Computed values

TiSiC2 (space group P3m1, No. 156) by PET-OMat-S (machine-learned potential) -> frequency of the lowest Γ-point optical mode (negative values denote imaginary frequencies) 190.9 cm^-1